First-principles data

Q: What does GGA-PBEsol give for Na3NbS4 [I-43m, No. 217]?
A: The hole eff. mass (directional harmonic avg.) is 0.808 m0.

Q: What does GGA-PBEsol give for PbSiS4 [I-4, No. 82] (under 3 GPa pressure)?
A: The hole eff. mass (directional harmonic avg.) is 0.601 m0.